Calculated properties

amorphous form of InGaZnO$_4$, O atom (bonded to 1 In, 1 Ga and 1 Zn; 3.65 Å from the defect) at an O vacancy (charge 0; the missing O was bonded to 2 In and 2 Zn; nearest metals In at 1.4 Å, Zn at 1.8 Å, In at 2.4 Å, Zn at 2.8 Å and In at 3.8 Å); r²SCAN (remark: not checked against measurements; a learned potential made the glass; with the core hole its sign may differ); initial-state O 1s binding-energy shift (relative to its element's mean in the defect-free film) -0.26 eV; initial-state O 1s binding-energy shift (relative to the same atom without the defect) -0.03 eV